Calculated properties

At the r2SCAN molecular dynamics level, the recoil ejection of HfF5 from the surface of initially bare amorphous HfO2, with O replaced by 2 F at 7.5 per nm² (kick along the outward normal to the group HfF5 as a whole with ligands that it shared with its neighbours, which has 2 Hf-F and 4 F-Hf bonds to the surface and whose Hf lies 1.82 Å below the highest atom, 1.19 nm² cell at 0 K, one trajectory after a recoil of 16.5 eV) (remark: may be off, as the trajectory didn't conserve energy well; a learned potential made the glass) shows a sphere-integrated magnetic moment on the HfF5 fragment after 144.4 fs of 0.00 μB, a sphere-integrated magnetic moment on the HfF5 fragment after 170.65 fs of 0.00 μB, a sphere-integrated magnetic moment on the HfF5 fragment after 196.11 fs of 0.00 μB and a sphere-integrated magnetic moment on the HfF5 fragment after 224.36 fs of 0.00 μB.